First-principles data

Calculations on an unsupported 4-cation-layer (011) slab cleaved from ferroelectric o-Hf0.5Zr0.5O2 (Pca21) (c as the polar axis, Hf layers alternating with Zr layers, 37 Å² surface cell with 1 H⁺ bound to the negative side and 1 OH⁻ to the positive side) with HSE06 on r2SCAN+rVV10 geometries (remark: not checked against measurements; the bare film is only metastable; sensitive to the arrangement of H) yield a change in ionisation energy from the bare film (from the bulk band edge, mean of both faces) of 0.24 eV.